## ruthenium (0001)/monolayer tin disulfide junction
r2SCAN+rVV10 with HSE06 band edges results
remark: the sheet didn't stay whole; this method failed a lab check: a barrier's change between two contacts, against spectra
Φ<sub>Bn</sub>: 0.891 eV
Φ<sub>Bp</sub>: 1.57 eV

## P63/mmc V2AlC(0001) on Fm-3m ZrO2(111), fit 2
r2SCAN+rVV10 with HSE06 band edges results
remark: this method failed a lab check: a barrier's change between two metals on one substrate
Φ<sub>Bn</sub>: 0.891 eV
Φ<sub>Bp</sub>: 4.10 eV

## Pm-3m CoAl(110) on C2/m Al2O3(100)
r2SCAN+rVV10 with HSE06 band edges results
remark: this method failed a lab check: a barrier's change between two metals on one substrate
Φ<sub>Bn</sub>: 2.75 eV
Φ<sub>Bp</sub>: 3.89 eV

## SrBi<sub>2</sub>O<sub>4</sub> homobilayer
r2SCAN+rVV10 results
remark: this method failed a lab check: normal stiffness
normal stiffness per unit area: 60.3 GPa/nm

## tantalum nitride (100) [Fm-3m] on top of magnesium antimonide (0001) [P-3m1], lattice match 2
r2SCAN+rVV10 results
shortest distance across the interface: 2.08 Å
interface dipole (ID): 0.0499 eV

## gold(I) iodide (001) [P4<sub>2</sub>/ncm] on top of barium triselenide (100) [P-42<sub>1</sub>m]
r2SCAN+rVV10 results
W<sub>sep</sub>: 0.230 J m-2
shortest distance across the interface: 3.46 Å
interface dipole (ID): -0.347 eV

## aluminum arsenide/Si<sub>0.03125</sub>Ge<sub>0.875</sub>Sn<sub>0.09375</sub> heterojunction on a (110) Ge substrate
HSE06+SOC results
remark: a layer has next to no gap; this method failed a lab check: barrier for electrons
conduction band offset of Si<sub>0.03125</sub>Ge<sub>0.875</sub>Sn<sub>0.09375</sub> with respect to AlAs: -0.104 eV

## barium metasilicate (001) [P2<sub>1</sub>2<sub>1</sub>2<sub>1</sub>] on top of HZO (110) [P-1] [baddeleyite (110)]
r2SCAN+rVV10 results
W<sub>sep</sub>: 1.27 J m-2
shortest distance across the interface: 2.16 Å
interface dipole (ID): -1.70 eV